We ran r2SCAN with HSE06's shift on amorphous As6Se87Te7 (remark: a learned potential made the glass; this method failed a lab check: Tauc gap, between like materials) and found that its calculated Tauc gap is 1.318 eV. When amorphous Si54Al26Y14B6 oxynitride with 45% N is calculated with r2SCAN+rVV10 (remark: a learned potential made the glass), the electronic contribution to the dielectric constant is 3.41 and the static dielectric constant ε<sub>0</sub> is 9.42. When melt-quenched amorphous La<sub>0.73</sub>Hf<sub>0.27</sub>O<sub>1.635</sub> is calculated with r2SCAN+rVV10 (remark: a learned potential made the glass; this method failed its lab check; its conductivities tend to be low), the thermal conductivity at 100 K from Allen-Feldman theory is 0.421 W m-1 K-1, the thermal conductivity at 150 K from Allen-Feldman theory is 0.551 W m-1 K-1, the thermal conductivity at 200 K from Allen-Feldman theory is 0.637 W m-1 K-1, the thermal conductivity at 250 K from Allen-Feldman theory is 0.693 W m-1 K-1, the thermal conductivity at 400 K from Allen-Feldman theory is 0.775 W m-1 K-1 and the thermal conductivity at 500 K from Allen-Feldman theory is 0.798 W m-1 K-1. When amorphous Hf30Nb27Ti23La20 oxide is calculated with r2SCAN+rVV10 (remark: a learned potential made the glass), the harmonic specific heat at 100 K is 0.160 kJ/(kg K), the harmonic specific heat at 150 K is 0.240 kJ/(kg K), the harmonic specific heat at 200 K is 0.301 kJ/(kg K), the harmonic specific heat at 250 K is 0.347 kJ/(kg K), the harmonic specific heat at 300 K is 0.381 kJ/(kg K) and the harmonic specific heat at 400 K is 0.425 kJ/(kg K). We ran r2SCAN+rVV10 on melt-quenched amorphous Al<sub>0.75</sub>La<sub>0.25</sub>O<sub>1.5</sub> (remark: a learned potential made the glass) and found that its density is 4.18 g/cm^3. We ran DFT (r2SCAN) on a-Ta<sub>76</sub>Ti<sub>24</sub> (remark: a learned potential made the glass; some cells are partly ordered; this method failed its lab check) and found that its κ<sub>tot</sub>(300 K) is 5.43 W m-1 K-1, its electronic thermal conductivity at 300 K is 4.95 W m-1 K-1 and its lattice component of the thermal conductivity at 300 K is 0.48 W m-1 K-1. When melt-quenched amorphous As<sub>23</sub>Ge<sub>11</sub>Se<sub>66</sub> is calculated with r2SCAN+rVV10 (remark: a learned potential made the glass; its conductivities tend to be high), the Cahill–Pohl κ<sub>min</sub> at 300 K is 0.25 W m-1 K-1, the high-temperature minimum thermal conductivity (Cahill model) is 0.25 W m-1 K-1, the longitudinal sound velocity is 2.10 km s⁻¹ and the shear wave velocity is 1.11 km s⁻¹. When melt-quenched amorphous Ta<sub>0.73</sub>Si<sub>0.27</sub>O<sub>2.365</sub> is calculated with r2SCAN+rVV10 (remark: a learned potential made the glass; this method failed its lab check; its conductivities tend to be low), the k<sub>AF</sub> (T = 300 K) is 0.587 W m-1 K-1 and the thermal diffusivity coefficient at 300 K is 0.302 mm²/s.